Crystal & Case & Method & Lattice thermal conductivity along the c axis at 300 K (BTE, HSE06) [W/m·K] \\
\hline
calcite-type indium borate & temperature: 300 & HSE06 & 16.06 \\